elementary step SiBrI2* + * → SiBrI* + I* on tetragonal WSi2(112) with Si termination by RPBE//rev-vdW-DF2 => barrier height from the adsorbed reactant to the transition state 0.03 eV
yttrium-doped Hf0.5Zr0.5O2, monoclinic P21/c polymorph, 6.25% cation-site substitution, 1.56% of O sites vacant as compensation, ε_xx = ε_yy = +3% referred to the polar phase's (111) plane, this phase's own lowest-energy orientation, one SQS realization, Hf15Zr15Y2O63 by LDA (remark: not checked against measurements) => pseudocubic lattice parameter, shortest axis 4.956 Å, pseudocubic lattice parameter b_pc, with a_pc ≤ b_pc ≤ c_pc 5.108 Å, largest pseudocubic lattice parameter 5.308 Å
bcc Mo(110) / 7.5 F atoms per nm² / CsCl-type NiAl(110) junction, written bottom/top, 9:6 surface unit cells matched, mismatch strain up to 2.5%, each crystal twisted by 16° from the previous one (close-packed rows) by r²SCAN (remark: this method missed its lab check; an idealized interface; the parted faces rebuild; a lower structure may exist) => W_sep at the weakest cut 1.73 J m⁻²
gas-phase dissociation InEt3 → InEt2 + C2H5 by CCSD(T)//ωB97X-D3(BJ) (remark: not checked against measurements) => bond cleavage energy at 0 K 2.48 eV
vacant O site in a stack of non-crystalline Al2O3 between W(110) contacts, N = 8.8×10¹³ cm⁻², a-Al2O3 site coordinated to 3 Al, 3.7 Å from the electrode's outermost plane at interface 1 by HSE06 (remark: one site in one model; only its sign was checked against measurements) => Δφ_bn (positive if EWF rises) 0.21 eV
first saddle point along the Al–N bond-breaking path for Al(OH)2(H2O)-NHAl(OH)2(H2O) (AlN cluster model) + F⁻ in water, 3 further explicit waters, etchant at 1 mol/L, a path on which the metal first binds the new group; at this point: Al-F forms and 2 H transfers by ωB97M-V/SMD//B3LYP-D4 => Al-N WBO (bond to leaving group) 0.43, IAO charge on the central Al atom 1.47 e, intrinsic atomic orbital (IAO) charge of the departing nitrogen -1.05 e, Al-F Wiberg bond order (forming bond) 0.19
(110) face of silicon in which every outermost atom carries one hydrogen atom, reaction Si-H* + B2H6 → Si-B2H5* + H2, supercell area 1.25 nm², p_gas = 10 Pa by transition-state theory on r²SCAN+rVV10 (remark: this method missed its lab check on sticking probabilities; a lower path may exist) => common logarithm of the net per-site reaction rate in s⁻¹ at 150 °C, competition from other reactions ignored -16.3, common logarithm of the net per-site reaction rate in s⁻¹ at 250 °C, competition from other reactions ignored -12.9, common logarithm of the net per-site reaction rate in s⁻¹ at 350 °C, competition from other reactions ignored -10.5, common logarithm of the net per-site reaction rate in s⁻¹ at 450 °C, competition from other reactions ignored -8.8
reaction HCOOH* → CHOH* + O* on Rh(211) precovered with 1.7 hfac per nm², 1.78 nm² cell, hfac: hexafluoroacetylacetonate by harmonic transition-state theory on r²SCAN+rVV10//rev-vdW-DF2 (remark: the same calculation in rev-vdW-DF2 missed its lab check on clean surfaces' barriers; the search may have missed a lower arrangement of the layer; any barrier to entering the layer is left out; the slab's lower magnetic state isn't used) => base-10 logarithm of the reaction probability per incident gas molecule at 300 °C, if not blocked by the layer -3.3
OSG network (SiCOH) of composition Si30C10O55H30 with a third as many CH3 groups as silicon atoms, one CO molecule, single-cell bottleneck, center-to-nearest-atom distance 1.69 Å in the pristine glass, closest approach 2.41 Å between O and H, evaluated at the transition state by r²SCAN+rVV10 (remark: the glass is a bond-switching model) => maximum guest harmonic frequency in the frozen-host approximation 2170 1/cm, 2nd highest guest harmonic frequency in the frozen-host approximation 210 1/cm, 3rd highest harmonic eigenfrequency of the guest with the glass immobilised 170 1/cm, rigid-host harmonic frequency ω of guest mode 4 (in descending order of frequency) 140 1/cm, rigid-host harmonic frequency ω of guest mode 5 (in descending order of frequency) 120 1/cm
amorphous HfO2 with 6.7 OH/nm², reaction Hthd → thd* + H* (by O-H scission; Hthd = 2,2,6,6-tetramethyl-3,5-heptanedione (enol)), slab cell with a surface area of 2.39 nm² by rev-vdW-DF2//r²SCAN+rVV10 (remark: not checked against measurements; one patch of a glass that a learned potential made; other bonds change too) => energy change of reaction from isolated reactants to adsorbed products -1.44 eV
clean Si(001)-2×1, with one Sn atom in the nearest like top site that isn't bonded to the site, reaction AsH3(g) → AsH2* + H* (dissociative adsorption) at the two atoms of one dimer (bare Si and bare Si), 2.36 nm² cell by transition-state theory on RPBE//r²SCAN+rVV10 (remark: r2SCAN+rVV10 missed its lab check on barriers) => log10(rate/s⁻¹) per free site from the gas at 1 Torr, 400 °C 0.7, log10(rate/s⁻¹) per free site from the gas at 1 Torr, 600 °C 1.1, log10(rate/s⁻¹) per free site from the gas at 1 Torr, 800 °C 1.4, log10(rate/s⁻¹) per free site from the gas at 1 Torr, 1000 °C 1.7
gaseous Si(nPr)(OMe)2, name: dimethoxo(propyl)silicon by ωB97X-D3(BJ) => ZPE correction 4.908 eV
bare, unpassivated (100) TiN, surface Ti atom (bonded to 5 N, and to F of the adsorbate; 0.1 Å below the adsorbate-free surface's top heavy atom) beside reacted hexafluoroacetylacetone (enol) (split into C5H2F5O2 (on Ti) and F (on Ti)), surface coverage 0.86 nm⁻² by r²SCAN on r²SCAN+rVV10 geometries (remark: other products may be lower) => Bader effective charge of titanium in the ground state 1.86 e, Bader charge on core-ionised Ti, counting the hole's positive charge 1.49 e
the aqueous half-reaction [MoO3(OH)]⁻ + 2 H2O + e⁻ ⇌ [MoO(OH)5]²⁻ by ωB97M-V/SMD//B3LYP-D4 with 12 explicit outer waters (remark: the method's mean absolute error on like measurements is 0.19 V) => standard-state reduction potential referenced to SHE -0.72 V
aluminum nitride AlN, P-on-N substitution (PN), defect charge +1, spin magnetic moment 1 μ_B by PBEsol (remark: sensitive to a small gap between the defect's levels) => P–Al stretching force constant for the nearest Al atom 10.7 eV/Å², P–Al stretching force constant for the 2nd nearest Al atom 9.8 eV/Å², P–Al stretching force constant for the 3rd nearest Al atom 7.5 eV/Å², P–Al stretching force constant for the 4th nearest Al atom 8.8 eV/Å²
gaseous SiH3(CH2SiMe3), name: (trimethylsilylmethyl)silane by binary-encounter-Bethe (BEB) theory on Hartree-Fock orbitals with an ωB97M-V threshold (remark: not checked against measurements) => total electron ionization (EI) cross-section maximum 18.7 Å², position of the maximum in the electron ionisation cross-section 69 eV
indium nitride InN (P63mc), substitutional Bi solute on the N site at the (0001) growth fault (I1), in the q = 0 charge state by r²SCAN => net atomic charge of Bi from Bader analysis, site nearest the fault plane -0.72 e, d_min(Bi–X) at the site nearest the fault plane, X = any neighboring atom 2.668 Å, Q_Bader(Bi), far from the fault -0.74 e, nearest-neighbor distance of Bi far from the fault 2.666 Å, defect relaxation volume away from the fault, in the bulk-like region 28.1 Å³
pristine W(110), ordered monolayer of the sulfonic acid C4H10O3S (R-SO3H → RSO3* + ½ H2, R = butyl), 3.54 molecules/nm², 1 per cell by rev-vdW-DF2 (remark: this kind of calculation missed its lab check) => monolayer thickness (top atom of the uncoated surface to top atom of the molecules, excluding H) 5.9 Å
InGaZnO4 quenched into the amorphous state at 3 K ps⁻¹, Zn atom (bonded to 4 O; 3.81 Å from the defect) at an O vacancy holding one H (charge -1; as H on metal; the missing O was bonded to 1 Ga and 2 Zn; nearest metals Ga at 1.8 Å, Zn at 2.0 Å, Zn at 2.7 Å, Ga at 3.0 Å and Ga at 3.3 Å) by HSE06 on r²SCAN geometries (remark: such values missed their lab check; a learned potential made the glass; metals trap two of the electrons, and in HSE06 such forms are almost never as stable as charge +1; includes a lasting rearrangement of the glass) => ⁶⁷Zn NQCC (C_Q) 30.1 MHz
amorphous AlF3, reaction AlBr2* + F* + HBr(g) → AlBr3* + HF(g) at a top Al atom (originally bonded to 5 F), 1.39 nm² cell by ωB97M-V//r²SCAN+rVV10 (remark: not checked against measurements; a state may be metastable; one site of one small amorphous model) => reaction energy of ligand uptake 1.11 eV
aqueous cleavage of the Al-O bond of [Al(OH)3-OSi(OH)3]⁻ (a cluster model of a silicate of Al) by acid hydrolysis with H3O⁺, hydrolysis in 1 M etchant with 3 extra explicit solvent waters by ωB97M-V/C-PCM//B3LYP-D4 (remark: this method missed its lab check; the change with temperature is unreliable; the metal has fewer neighbors than in many solids, so may react far more easily than its film; the metal may hold too few waters; ωB97M-V's barriers on metals are below measured ones; forms with a further bridge, which can be much lower, were left out) => log10 of the pseudo-first-order Eyring rate constant per bond in s⁻¹ at 80 °C and 1 mol/L etchant 6.3, log10 of the pseudo-first-order Eyring rate constant per bond in s⁻¹ at 160 °C and 1 mol/L etchant 7.5
bare Ru(0001) surface, reaction Ru(EtCp)(dmpd) → C14H19Ru* + H* (by C-H scission; Ru(EtCp)(dmpd) = (2,4-dimethylpentadienyl)(ethylcyclopentadienyl)ruthenium) at a full inhibitor layer of butanethiol (bound by BuSH → C4H9S* + ½ H2; 5.7 per nm²), less one molecule per cell,, supercell area 1.57 nm², p_gas = 10 Pa by transition-state theory on r²SCAN+rVV10 (remark: not checked against measurements; a higher saddle may lie on the way; with estimated vibrations) => Arrhenius parameter E_a for the rate constant from the adsorbed state at 250 °C 2.19 eV, lg(A/s⁻¹) for the forward reaction of the adsorbed reactant, T = 250 °C 14.0, common logarithm of the forward reaction rate coefficient (per second, from the adsorbed state) at 250 °C -7.2, log10 of the backward rate constant (s⁻¹) at 250 °C 9.4, log10 of the reactive sticking coefficient at 250 °C -21.1
thermally driven atomic layer deposition of TiSi2 on TiSi2(111) (C54 phase, Si termination) with the Ti(CH3)Cl3 half-cycle followed by the SiH3CH3 half-cycle, doses: 10 Pa for 2 s then 100 Pa for 10 s, with 5 s purges by a mean-field microkinetic model on RPBE//rev-vdW-DF2 (worse than guessing on published processes) (remark: this model missed its lab check; the model has no sink for the precursor's carbon, so any that stays limits growth; saturation is unsure, as dense layers rebuild the surface; no growth of TiSi2, with solid C favoured; that may be false, as this functional puts deposition too far uphill) => net Si gain per ALD cycle at a substrate temperature of 200 °C 0.00 atoms/nm², net Ti gain per ALD cycle at a substrate temperature of 200 °C 0.00 atoms/nm², net Si gain per ALD cycle at a substrate temperature of 300 °C 0.00 atoms/nm², net Ti gain per ALD cycle at a substrate temperature of 300 °C 0.00 atoms/nm², net Si gain per ALD cycle at a substrate temperature of 400 °C 0.00 atoms/nm², net Ti gain per ALD cycle at a substrate temperature of 400 °C 0.00 atoms/nm²
amorphous Ta2O5 with 4.7 OH per nm², reaction Ru(tmm)(CO)3 → Ru(tmm)(CO)2* + CO (Ru(tmm)(CO)3 = tricarbonyl(trimethylenemethane)ruthenium) at a full inhibitor layer of acetic acid (bound by AcOH + OH* → C2H3O2* + H2O; 3.9 per nm²), less one molecule per cell,, 1.27 nm² cell by ωB97M-V//r²SCAN+rVV10 (remark: not checked against measurements; from a constrained structure, not a true saddle; one patch of a glass that a learned potential made; the slab has a lower form) => apparent barrier (transition state vs. separated reactants) 0.64 eV, transition-state energy relative to the adsorbed state 1.86 eV, ΔE‡ shift of the TS level by the inhibitor (inhibited − uninhibited, best site on each) 0.01 eV